compound  symmetry  method  density of states at the Fermi energy [per eV per atom]
Al1 Ga1 Mo6  Pm$\bar{3}$  DFT (r2SCAN)  0.45